crystal  space group  system  method  remark  substitution energy [eV]
ordered ScVGe0.5Si0.5  P4mm  gallium dopant on a germanium site (Ga_{Ge}), 1 in 4  r²SCAN  -  0.91
ScNi2Ag  P4/mmm  titanium dopant on a scandium site (TiSc), 1 in 8  GGA-PBEsol  -  0.84
ZrPt3Al2  P63/mmc  nickel dopant on an aluminum site (NiAl), 1 in 12  HSE06  doubtful  1.64
GaAl5As4Sb2  P2  tin dopant on an aluminum site (SnAl) (site 1 of 3), 1 in 10  GGA-PBEsol  -  1.18
Ge2Si  C2221  phosphorus dopant on a germanium site (PGe) (site 2 of 3), 1 in 32  GGA-PBEsol  -  0.28
Y3Zn4Al7  C2/m  mercury dopant on a zinc site (HgZn) (9-fold site), 1 in 12  PET-OMat-S (machine-learned potential)  -  0.34
Ir2Ni5Ga  Fmmm  germanium dopant on a gallium site (GeGa), 1 in 4  PET-MAD-S 1.6 (machine-learned potential)  -  0.42
ordered In0.5Ga0.5Se0.875Te0.125  Pm  mercury dopant on an indium site (HgIn) (site 1 of 4), 1 in 8  PET-OMat-S+D3(BJ) (machine-learned potential)  -  0.90
SrIn2P2  R-3m  tin dopant on an indium site (SnIn), 1 in 14  GGA-PBEsol  doubtful  0.83
AgAl5  P4/mmm  tin dopant on an aluminum site (SnAl) (site 1 of 3), 1 in 20  r2SCAN-L  doubtful: it includes the strain energy of another functional's geometry  1.03
VPt4  C2/m  manganese dopant on a vanadium site (Mn_{V}), 1 in 6  GGA-PBEsol  -  1.01
Sc2Zn2O5  R3m  yttrium dopant on a scandium site (YSc) (5-fold site), 1 in 8  LDA  doubtful: it includes the strain energy of another functional's geometry  1.16